Computed values

With r2SCAN-D4//ωB97X-D3(BJ), we obtain for the gas-phase dissociative electron attachment e⁻ + VO2F → VO2 + F⁻ (remark: not checked against measurements) a thermochemical threshold energy at 0 K of 2.58 eV.

With r2SCAN+rVV10, we obtain for the reaction AcOH → C2H4O2* (in which the surface's Si-Si bond parts; AcOH = acetic acid) on H/Si(100)-(2×1) at one H per dimer atom (1.18 nm² cell) (remark: not checked against measurements) a reaction energy (from the separated reactants to the adsorbed products, with the surface annealed) of -0.66 eV.